Calculated properties

SrPdTeO6 [No. 149] by phonons at Γ and the response to a field (r²SCAN+rVV10) → total (electronic + ionic) dielectric constant passed to AMSET 9.4, effective polar phonon energy 43 meV